First-principles data

Pt2ZnCoO4 (space group P2/m, No. 10), N_O defect (next to 1 Co, 1 Pt and 2 Zn), 1/16 substitution
functional: r²SCAN
remark: doubtful
DOS within ~0.4 eV of E_F: 0.447 states/eV per atom

TiMoSSe3 (space group P3m1), neutral S vacancy, 24-atom cell
functional: DFT-LDA
DOS within ~0.4 eV of E_F: 0.403 states/eV per atom